Calculated properties

Formula & Symmetry & System & Theory & Remark & Result \\
\hline
Mg2Pb5S4Se3 & R3m, rhombohedral & - & PET-OMat-S (machine-learned potential) & without LO-TO splitting & highest zone-center phonon 265 cm-1 \\
strontium lead tin oxide (SrPbSn2O6) & R3, rhombohedral & - & r2SCAN meta-GGA & doubtful: two programs disagree under PBEsol & calculated band gap 2.97 eV \\
HfCoGe2Si2 & R3m, rhombohedral & - & SevenNet-l3i5 (machine-learned potential) & - & formation energy -0.32 eV/atom \\
titanium germanide (Ti2Ge) & P4/nmm, tetragonal & - & r²SCAN+rVV10 & - & volume 16.1 Å³/atom \\
Sn2W2S3Se5 & Pm, monoclinic & - & r²SCAN+rVV10 & - & volume 22.8 Å³/atom \\
lithium iridium sulfide (LiIrS2) & P-3m1, trigonal & - & PET-OMAD-S (machine-learned potential) & - & formation energy -0.81 eV/atom \\
sodium iron bromide (Na2FeBr4) & Cmmm, orthorhombic & - & r2SCAN meta-GGA & - & formation energy -1.43 eV/atom \\
CaFeOS & P21, monoclinic & - & BLYP+U & - & largest spin moment on one atom 3.642 μB \\
In3GaP2Sb2 & Cm, monoclinic & - & GGA-PBEsol & - & volume 28.2 Å³/atom \\
titanium molybdenum nitride (TiMoN2) & Amm2, orthorhombic & - & r2SCAN meta-GGA & - & density 7.291 g/cm³; mean distance to the nearest neighbour 2.135 Å; lattice constant a 2.849 Å; lattice constant b 5.540 Å; lattice constant c 9.919 Å; mean distance from the Ti site to its 6 nearest neighbours 2.160 Å \\
HfPtAg2 & I4/mmm & on the lattice of HfPtPd2 & GGA-PBEsol & - & resistivity at 300 K 17.0 μΩ cm \\
CsRbAlInO4 & P2/m, monoclinic & - & GGA-PBEsol & - & static dielectric constant 46.3 \\